Simulation summary

r²SCAN predicts that intermetallic Ti8In [I4/mmm] has a colour CIELAB (L*) of 79, a colour CIELAB (a*) of 0.00, a colour CIELAB (b*) of 5 and a colour CIELAB (C*) of 5.
r²SCAN gives intermetallic La2RhGa4Sn2 [I4/mmm] a colour CIELAB (L*) of 79, a colour CIELAB (a*) of 2, a colour CIELAB (b*) of -1 and a colour CIELAB (C*) of 2.
r2SCAN+rVV10 predicts that intermetallic Y4Ni3Bi8 [P-4m2] has a colour CIELAB (L*) of 75, a colour CIELAB (a*) of -1, a colour CIELAB (b*) of 2 and a colour CIELAB (C*) of 2.
r2SCAN+rVV10 predicts that HgCd4Po5 [R3m] has a colour CIELAB (L*) of 68, a colour CIELAB (a*) of -1, a colour CIELAB (b*) of 8 and a colour CIELAB (C*) of 8.
r²SCAN predicts that intermetallic La2AgAl7 [P4mm] has a colour CIELAB (L*) of 82, a colour CIELAB (a*) of 1, a colour CIELAB (b*) of 1 and a colour CIELAB (C*) of 2.
r²SCAN gives intermetallic Pd2Pt5Cu [I4/mmm] a colour CIELAB (L*) of 89, a colour CIELAB (a*) of 0.00, a colour CIELAB (b*) of 4 and a colour CIELAB (C*) of 4.
r²SCAN gives Sr2AuZn4Al3 [P-4m2] a colour CIELAB (L*) of 84, a colour CIELAB (a*) of -2, a colour CIELAB (b*) of 10 and a colour CIELAB (C*) of 11.
r²SCAN gives the praseodymium nickel boride Pr2Ni5B4 [C2/m] a colour CIELAB (L*) of 75, a colour CIELAB (a*) of 2, a colour CIELAB (b*) of 2 and a colour CIELAB (C*) of 3.
r²SCAN gives Ti5Sb3P [P63/mcm] a colour CIELAB (L*) of 74, a colour CIELAB (a*) of 3, a colour CIELAB (b*) of 5 and a colour CIELAB (C*) of 5.
r²SCAN predicts that the strontium palladium platinum arsenide Sr2Pd3PtAs4 [P-4m2] has a colour CIELAB (L*) of 77, a colour CIELAB (a*) of 1, a colour CIELAB (b*) of 24 and a colour CIELAB (C*) of 24.
r²SCAN predicts that LaMgIn4O8 [R3m] has a colour CIELAB (L*) of 27, a colour CIELAB (a*) of -1, a colour CIELAB (b*) of -8 and a colour CIELAB (C*) of 8.
r²SCAN predicts that intermetallic Ba5PdAu4 [P4/mmm] has a colour CIELAB (L*) of 70, a colour CIELAB (a*) of -4, a colour CIELAB (b*) of 4 and a colour CIELAB (C*) of 5.